With ωB97M-V//r²SCAN+rVV10, we obtain for the reaction Cd(HCOO)2* → Cd vacancy + Cd(HCOO)2(g) at a top Cd atom (originally bonded to 7 F) on CdF2(111) (1.50 nm² cell) (remark: not checked against measurements; a state may be metastable) a desorption energy of the volatile etch product of 4.41 eV. Calculations on the reaction Hf(OCH3)3* + F* → HfF(OCH3)3(g) at the added Hf atom (originally bonded to 6 F) on HfF4(100) with one added HfF4 unit (1.52 nm² cell) with HSE06-D3(BJ)//r²SCAN+rVV10 (remark: not checked against measurements) yield a desorption energy of the volatile etch product of 2.71 eV. Calculations on the reaction Cu(NH2)* + Cl* → Cu vacancy + CuCl(NH2)(g) at a top Cu atom (originally bonded to 4 Cl) on CuCl2(001) surface (1.67 nm² cell) with rev-vdW-DF2//r²SCAN+rVV10 (remark: not checked against measurements; a lower magnetic state may exist; its electronic state is in doubt) yield a desorption energy of the volatile etch product of 2.78 eV. With RPBE//r²SCAN+rVV10, we obtain for the reaction Sn(tfac)* + 3 F* → Sn vacancy + SnF3(tfac)(g) (tfac = trifluoroacetylacetonate) at a top Sn atom (originally bonded to 6 F) on SnF4(001) surface (1.65 nm² cell) (remark: not checked against measurements) a desorption energy of the volatile etch product of 0.94 eV. With rev-vdW-DF2//r²SCAN+rVV10, we obtain for the reaction Zr(CO)2* + 4 F* → Zr vacancy + ZrF4(CO)2(g) at a top Zr atom (originally bonded to 6 F) on ZrF4 in the amorphous phase (1.39 nm² cell) (remark: not checked against measurements; one site of one small amorphous model) a desorption energy of the volatile etch product of 2.46 eV. With ωB97M-V//r²SCAN+rVV10, we obtain for the reaction YCl3(en)* + 3 H* (on O) → Y vacancy holding 3 H + YCl3(en)(g) (en = ethylenediamine) at a top Y atom (originally bonded to 5 O) on bare bixbyite-type Y2O3(111) (1.94 nm² cell) (remark: not checked against measurements; a state may be metastable) a desorption energy of the volatile etch product of 6.66 eV. Calculations on the reaction Sc(CF3COO)* + 2 F* → Sc vacancy + ScF2(CF3COO)(g) at a top Sc atom (originally bonded to 5 F) on ScF3(100) at its fivefold site (1.62 nm² cell) with HSE06-D3(BJ)//r²SCAN+rVV10 (remark: not checked against measurements; includes a rearrangement of the surface; the vacancy's form may be peculiar to r2SCAN+rVV10) yield a desorption energy of the volatile etch product of 6.22 eV. With RPBE//r²SCAN+rVV10, we obtain for the reaction Al(tfac)* + 2 F* → Al vacancy + AlF2(tfac)(g) (tfac = trifluoroacetylacetonate) at a top Al atom (originally bonded to 5 F) on α-AlF3(01-12) at its fivefold site (1.92 nm² cell) (remark: not checked against measurements) a desorption energy of the volatile etch product of 2.37 eV. With HSE06-D3(BJ)//r²SCAN+rVV10, we obtain for the reaction Cu(OCH3)* → Cu vacancy + Cu(OCH3)(g) at a top Cu atom (originally bonded to 3 Cl) on CuCl(110) surface (1.60 nm² cell) (remark: not checked against measurements; the whole slab distorted, so it may not be the real surface) a desorption energy of the volatile etch product of 3.18 eV. With HSE06-D3(BJ)//r²SCAN+rVV10, we obtain for the reaction Co(CH3CN)* + 2 Cl* → CoCl2(CH3CN)(g) at the added Co atom (originally bonded to 4 Cl) on CoCl2(10-14) + 1 CoCl2 unit (1.49 nm² cell) (remark: not checked against measurements) a desorption energy of the volatile etch product of 2.03 eV. With RPBE//r²SCAN+rVV10, we obtain for the reaction Ni(NMe2)2* → Ni(NMe2)2(g) at the added Ni atom (originally bonded to 4 Cl) on NiCl2(10-14) + 1 NiCl2 unit (1.44 nm² cell) (remark: not checked against measurements; its electronic state is in doubt) a desorption energy of the volatile etch product of 0.05 eV. With RPBE//r²SCAN+rVV10, we obtain for the reaction Sr(CO)2* + 2 F* → Sr vacancy + SrF2(CO)2(g) at a top Sr atom (originally bonded to 7 F) on SrF2(111) surface (1.29 nm² cell) (remark: not checked against measurements; a state may be metastable) a desorption energy of the volatile etch product of 3.06 eV.